Computed values

## C₁₂H₁₆Cu₂N₈ [No. 43]
HSE06 results
calculated band gap Eg: 4.3 eV